Computed values

| crystal | case | method | remark | thermochemical threshold Eth(0 K) [eV] |
|---|---|---|---|---|
| gas-phase dissociative ionization e⁻ + SiMe2(OSiMe3) → SiMe2 + OSiMe3⁺ (rearranged) + 2 e⁻ | - | B2GP-PLYP-D3(BJ)//ωB97X-D3(BJ) | not checked against measurements | 10.59 |
| gas-phase ion-pair formation e⁻ + ZrCl(OEt) → ZrCl⁺ + OEt⁻ + e⁻ | - | PBE0-D3(BJ)//ωB97X-D3(BJ) | not checked against measurements; a ground state's spin is unsure | 10.17 |
| gas-phase dissociative ionization e⁻ + SnF4(NCMe) → SnF4⁺ + MeCN + 2 e⁻ | NCMe: acetonitrile | ωB97M-V//ωB97X-D3(BJ) | not checked against measurements | 14.79 |
| gas-phase dissociative electron attachment e⁻ + TiCp(NH2)2 → TiCp(NH2)⁻ + NH2 | - | B2GP-PLYP-D3(BJ)//ωB97X-D3(BJ) | not checked against measurements; a ground state's spin is unsure | 4.01 |
| NH₂⁻ formation from gaseous MoO(NH₂) by electron-induced ion-pair dissociation, leaving MoO⁺ | - | CCSD(T)//ωB97X-D3(BJ) | not checked against measurements; some of this molecule's thresholds have a large triples correction; a ground state's spin is unsure | 10.74 |
| the gas-phase ion-pair formation e⁻ + Mo(CO)3(PH3) → Mo(CO)2(PH3)⁻ + CO⁺ + e⁻ | - | r²SCAN-D4//ωB97X-D3(BJ) | not checked against measurements | 14.92 |
| e + BHI → I + BH+ + 2e (dissociative ionization, gas phase) | - | ωB97M-V//ωB97X-D3(BJ) | not checked against measurements | 12.40 |
| the gas-phase ion-pair formation e⁻ + Si(nBu)F3 → Si(nBu)F2⁺ + F⁻ + e⁻ | - | PBE0-D3(BJ)//ωB97X-D3(BJ) | not checked against measurements | 10.53 |
| e + MnO₂F → O + MnOF+ + 2e (dissociative ionization, gas phase) | - | CCSD(T)//ωB97X-D3(BJ) | not checked against measurements; some of this molecule's thresholds have a large triples correction; a ground state's spin is unsure; spin-contaminated | 14.51 |
| gas-phase dissociative electron attachment e⁻ + Ir(EtCp)(CO)2 → Ir(CO)2 + EtCp⁻ | - | B2GP-PLYP-D3(BJ)//ωB97X-D3(BJ) | not checked against measurements | 2.72 |
| gas-phase dissociative electron attachment e⁻ + Si(iBu)F3 → SiF3⁻ + iBu | - | r²SCAN-D4//ωB97X-D3(BJ) | not checked against measurements | 1.73 |
| gas-phase ion-pair formation e⁻ + Mg(NMe2)(OH) → Mg(OH)⁺ + NMe2⁻ + e⁻ | - | CCSD(T)//ωB97X-D3(BJ) | not checked against measurements | 9.81 |
| the gas-phase dissociative ionization e⁻ + CHFClI → CHFCl + I⁺ + 2 e⁻ | - | PBE0-D3(BJ)//ωB97X-D3(BJ) | - | 12.38 |
| gas-phase dissociative electron attachment e⁻ + GeMeI → GeI + CH3⁻ | - | CCSD(T)//ωB97X-D3(BJ) | not checked against measurements | 2.56 |
| F⁻ + ZrF₂(NH₂)⁺ ion-pair channel of gas-phase ZrF₃(NH₂) under electron impact | - | ωB97M-V//ωB97X-D3(BJ) | not checked against measurements | 10.38 |
| the gas-phase dissociative electron attachment e⁻ + CuCp(py) → Cu(py)⁻ (as loosely held pieces) + Cp | py: pyridine | r²SCAN-D4//ωB97X-D3(BJ) | not checked against measurements | 2.56 |
| gas-phase DEA reaction GeF(NH₂) + e⁻ → Ge(NH₂) + F⁻ | - | PBE0-D3(BJ)//ωB97X-D3(BJ) | not checked against measurements | 2.14 |
| gas-phase dissociative ionization e⁻ + LaMeCl2 → LaMeCl + Cl⁺ + 2 e⁻ | - | ωB97M-V//ωB97X-D3(BJ) | not checked against measurements | 18.37 |
| electron-impact ion-pair formation from gas-phase AgCl(C₂H₄) producing AgCl⁻ and C₂H₄⁺ | - | B2GP-PLYP-D3(BJ)//ωB97X-D3(BJ) | not checked against measurements | 9.95 |
| gas-phase negative ion formation via e⁻ + CHFBr → CHBr⁻ + F | - | ωB97M-V//ωB97X-D3(BJ) | not checked against measurements | 3.40 |
| ionizing collision of an electron with a free CoH(CO) molecule producing Co(CO) + H⁺ + 2e | - | PBE0-D3(BJ)//ωB97X-D3(BJ) | not checked against measurements | 16.63 |
| the gas-phase dissociative electron attachment e⁻ + Si(allyl)H3 → Si(allyl)H2 + H⁻ | - | B2GP-PLYP-D3(BJ)//ωB97X-D3(BJ) | not checked against measurements | 3.44 |
| gas-phase DI process e⁻ + ZnCl(NSi₂H₆) → 2e⁻ + ZnCl⁺ + NSi₂H₆ | - | r²SCAN-D4//ωB97X-D3(BJ) | not checked against measurements | 12.78 |
| the gas-phase dissociative electron attachment e⁻ + SiH2(iPr) → SiH(iPr) + H⁻ | - | PBE0-D3(BJ)//ωB97X-D3(BJ) | not checked against measurements | 2.31 |
| gas-phase dissociative electron attachment e⁻ + GaH3(NCMe) → GaH2(NCMe)⁻ (as loosely held pieces) + H | NCMe: acetonitrile | B2GP-PLYP-D3(BJ)//ωB97X-D3(BJ) | not checked against measurements | 2.40 |
| the gas-phase dissociative ionization e⁻ + YCl2(SH) → YCl(SH)⁺ + Cl + 2 e⁻ | - | ωB97M-V//ωB97X-D3(BJ) | not checked against measurements | 11.76 |
| gas-phase negative ion formation via e⁻ + MoH₂Cl₄ → MoHCl₄⁻ + H | - | ωB97M-V//ωB97X-D3(BJ) | not checked against measurements; the neutral has a lower form | -2.27 |
| gas-phase negative ion formation via e⁻ + SnBr₂I → SnBr₂⁻ + I | - | r²SCAN-D4//ωB97X-D3(BJ) | not checked against measurements | -0.74 |
| the gas-phase ion-pair formation e⁻ + Cr(OH) → Cr⁺ + OH⁻ + e⁻ | - | B2GP-PLYP-D3(BJ)//ωB97X-D3(BJ) | not checked against measurements | 8.57 |
| the gas-phase dissociative ionization e⁻ + 2-C5F8 → CF3CFCCCF3 + F⁺ + 2 e⁻ | parent molecule: octafluoro-2-pentyne | B2GP-PLYP-D3(BJ)//ωB97X-D3(BJ) | this method's mean absolute error is over its lab check's limit | 21.75 |
| e + SbCl₂Br → Br + SbCl₂+ + 2e (dissociative ionization, gas phase) | - | r²SCAN-D4//ωB97X-D3(BJ) | not checked against measurements | 11.19 |
| gas-phase NH₂⁺ formation via e⁻ + SnH(NH₂)₂ → SnH(NH₂) + NH₂⁺ + 2e⁻ | - | r²SCAN-D4//ωB97X-D3(BJ) | not checked against measurements | 12.69 |